AsPO5 (P212121) by r2SCAN meta-GGA -> elastic constant (C11) 289 GPa, elastic constant (C12) 66.3 GPa, elastic constant (C13) 90.6 GPa, elastic constant (C22) 128 GPa, elastic constant (C23) 101 GPa, elastic constant (C33) 207 GPa
KSnSb (P63mc) by r²SCAN+rVV10 and r²SCAN -> elastic constant (C11) 52.7 GPa, elastic constant (C12) 17.9 GPa, elastic constant (C13) 15.1 GPa, elastic constant (C33) 35.4 GPa, elastic constant (C44) 16.3 GPa
ordered Bi2Te1.5S1.5 (R3m) by r²SCAN+rVV10 and r²SCAN -> elastic constant (C11) 84.0 GPa, elastic constant (C12) 22.8 GPa, elastic constant (C13) 18.7 GPa, elastic constant (C33) 34.0 GPa, elastic constant (C44) 15.9 GPa, elastic constant (C14) 8.2 GPa
Sr2ScAlS5 (Cmc2_1) by r2SCAN meta-GGA -> elastic constant (C44) 26.4 GPa, elastic constant (C55) 40.3 GPa, elastic constant (C66) 36.0 GPa
Li2CdSiS4 (Pmn2_1) by r2SCAN meta-GGA -> elastic constant (C44) 16.0 GPa, elastic constant (C55) 17.6 GPa, elastic constant (C66) 16.0 GPa
MnCr2SnO6 (R3) by r²SCAN+U and HSE06 -> elastic constant (C11) 340 GPa, elastic constant (C12) 158 GPa, elastic constant (C13) 134 GPa, elastic constant (C33) 267 GPa, elastic constant (C44) 101 GPa, elastic constant (C14) -3.8 GPa
MgNiAl4O8 (R3m) by r²SCAN+U and HSE06 -> elastic constant (C11) 384 GPa, elastic constant (C12) 128 GPa, elastic constant (C13) 114 GPa, elastic constant (C33) 393 GPa, elastic constant (C44) 91.2 GPa, elastic constant (C14) 34.9 GPa
CdGeN2 (I-42d) by r2SCAN meta-GGA -> elastic constant (C11) 249 GPa, elastic constant (C12) 123 GPa, elastic constant (C13) 138 GPa, elastic constant (C33) 188 GPa, elastic constant (C44) 110 GPa, elastic constant (C66) 95.3 GPa
orthorhombic BeSiN2 (Pna21) by r2SCAN meta-GGA -> elastic constant (C44) 168 GPa, elastic constant (C55) 160 GPa, elastic constant (C66) 195 GPa
YAl2N3 (Cmc2_1) by r2SCAN meta-GGA -> elastic constant (C11) 285 GPa, elastic constant (C12) 142 GPa, elastic constant (C13) 106 GPa, elastic constant (C22) 273 GPa, elastic constant (C23) 118 GPa, elastic constant (C33) 297 GPa
Li2CdSnS4 (Pmn21) by r2SCAN meta-GGA -> elastic constant (C44) 13.7 GPa, elastic constant (C55) 14.3 GPa, elastic constant (C66) 14.3 GPa
BaAg2GeSe2S2 (C2) by r²SCAN+rVV10 and r²SCAN -> elastic constant (C11) 83.9 GPa, elastic constant (C12) 27.8 GPa, elastic constant (C13) 36.0 GPa, elastic constant (C22) 53.0 GPa, elastic constant (C23) 29.9 GPa, elastic constant (C33) 83.7 GPa